1. Y8CoIn3 (space group P63mc): DFT (PBE) net magnetization 0.00 μB per atom